[hybrid DFT (HSE06)] Na₃ThPu₂Se₆ (space group C2/m, #12): computed electronic band gap = 0.37 eV
[hybrid DFT (HSE06)] CoIrGe (space group Pnma, #62): computed electronic band gap = 0.00 eV